{"formula": "LiInTe2", "sg": "R3m", "case": "(0001) biaxial strain, ε∥ = +2%, ε⊥ = 0", "xc": "GGA-PBE", "remark": "doubtful: it includes the strain energy of another functional's geometry", "E_strained − E_unstrained [meV/atom]": -6.194}
{"formula": "PdSi4", "sg": "Ccce", "xc": "GGA-PBEsol", "bulk modulus B [GPa]": 133}